formula, symmetry, case, method, theoretical largest gap near EF [eV], theoretical HOMO-LUMO energy gap ΔEHL [eV]
AsOF, P2_1, "neutral missing As atom (V_As), supercell size: 36 atoms", rVV10, 2.532, 0.339